Computed values

Task: estimate the r²SCAN result for orthorhombic V$_{4}$N$_{3}$ (No. 69).
Answer: unit-cell parameter a 5.749 angstrom, b 5.756 angstrom, c-axis lattice parameter 7.967 angstrom, density ρ 6.192 g cm⁻³, average nearest-neighbor distance 2.009 angstrom and mean interatomic distance between vanadium and its 4 nearest neighbouring atoms 2.023 angstrom

Q: What does r²SCAN give for tetragonal Sr$_{2}$MgIr$_{4}$Ge$_{3}$ (No. 115)?
A: The unit-cell parameter a is 4.227 angstrom and the c-axis lattice parameter is 10.61 angstrom.

Task: estimate the r²SCAN result for a substitutional Mo impurity at the Ta site (MoTa) in tetragonal CaTaNO2 (I4/mcm) (1 in 8).
Answer: unit-cell parameter a 5.469 angstrom, c-axis lattice parameter 8.120 angstrom, doped-site bond distance d$_{avg}$, averaged over the 6 nearest neighbours 2.014 angstrom and per-atom volume change ΔV/V$_{0}$ 0.029 %

Q: What does PBEsol give for orthorhombic CoPt$_{2}$Cu$_{4}$ (No. 71)?
A: The unit-cell parameter a is 2.671 angstrom, the b is 3.589 angstrom, the c-axis lattice parameter is 18.16 angstrom, the density ρ is 13.42 g cm⁻³, the average nearest-neighbor distance is 2.525 angstrom and the mean interatomic distance between platinum and its 12 nearest neighbouring atoms is 2.616 angstrom.

Q: What does r²SCAN give for a $\mathrm{Cl_{S}}$ center (site 1 of 3) in triclinic Zn$_{6}$S$_{3}$SeTe$_{2}$ (No. 1) (1-in-6 replacement)?
A: The unit-cell parameter a is 4.094 angstrom, the b is 7.035 angstrom, the c-axis lattice parameter is 10.64 angstrom, the doped-site bond distance d$_{avg}$, averaged over the 4 nearest neighbours is 2.659 angstrom and the per-atom volume change ΔV/V$_{0}$ is 2.863 %.

Task: estimate the HSE06 result for monoclinic NaCoNi$_{2}$O$_{6}$ (No. 12).
Answer: unit-cell parameter a 4.791 angstrom, b 8.289 angstrom and c-axis lattice parameter 5.887 angstrom

Task: estimate the r²SCAN+D3(BJ) result for rhombohedral BaTl$_{2}$O$_{2}$ (No. 166).
Answer: unit-cell parameter a 3.756 angstrom, c-axis lattice parameter 27.50 angstrom, density ρ 8.568 g cm⁻³, average nearest-neighbor distance 2.631 angstrom and mean interatomic distance between barium and its 6 nearest neighbouring atoms 2.676 angstrom

Q: What does r²SCAN give for tetragonal ZrTaSi (No. 129)?
A: The unit-cell parameter a is 3.827 angstrom and the c-axis lattice parameter is 7.436 angstrom.

Task: estimate the r²SCAN result for tetragonal Au$_{16}$Cu$_{15}$Mo (No. 139).
Answer: unit-cell parameter a 8.203 angstrom and c-axis lattice parameter 13.98 angstrom

Q: What does HSE06 give for rhombohedral K$_{3}$LaBr$_{6}$ (No. 148)?
A: The unit-cell parameter a is 8.342 angstrom, the c-axis lattice parameter is 20.79 angstrom, the density ρ is 2.924 g cm⁻³, the average nearest-neighbor distance is 3.055 angstrom and the minimum interatomic distance is 2.947 angstrom.

Measurements on Al2O3 (P63/mmc) find a = 5.63 Å (χ).
Q: What does r²SCAN give for hexagonal aluminum(III) oxide (No. 194)?
A: The unit-cell parameter a is 3.007 angstrom and the c-axis lattice parameter is 11.53 angstrom.

Q: What does PBEsol give for rhombohedral PdNi$_{6}$ (No. 166)?
A: The unit-cell parameter a is 2.520 angstrom, the c-axis lattice parameter is 42.47 angstrom, the density ρ is 9.779 g cm⁻³, the average nearest-neighbor distance is 2.449 angstrom and the minimum interatomic distance is 2.433 angstrom.